DFT results

We ran PBEsol+D3 on zinc-blende InN and found that its incompressibility is 128 GPa. Experiment gives InN (wurtzite, P63mc) a bulk modulus of 125 GPa (X-ray diffraction). When the (010) surface of MoAl2 (Cmmm) (12.1 Å film) is calculated with SevenNet-l3i5 (machine-learned potential), the γ_surf is 2.00 J/m². We ran PBE+D4 on the theta-Al2O3 (100) surface (C2/m) (5.8 Å film) and found that its calculated smallest direct gap is 4.264 eV. Experimentally, bulk Al2O3 (α, R-3c) has a band gap of 8.7 eV (single crystal). We ran SevenNet-0 (machine-learned potential) on a neutral Fe vacancy in NiFe (P-6m2) (36-atom cell, Ni-rich) and found that its formation energy is 1.09 eV.